First-principles data

formula	system	method	remark	passivation reaction energy (negative if exothermic) exchanging atoms with Si and α-Ga (Fermi level at mid-gap of GaN) [eV]
a Ga dangling bond (backed by three N) with Si in place of the Ga near the interface of HfO2 on GaN(0001)	0.7 Å into the GaN from interface 1, the Ga face, (0001), of GaN against HfO2	DFT-HSE06	one site in one model; a hybrid's energy for a metal is a doubtful reference; not checked against measurements	-0.42